Computed values

[MACE-MPA-0 (machine-learned potential)] monoclinic GaInB3As5 in Cm: bulk modulus = 77 GPa
[HSE06] rhombohedral Au3TaSSe3 in R3m: calculated band gap = 1.2 eV
[SevenNet-l3i5 (machine-learned potential)] Rb2GeF2Cl4 in I4/mmm: energy of formation = -1.9 eV per atom
[r²SCAN] monoclinic scandium oxysulfide in C2/c: static permittivity = 28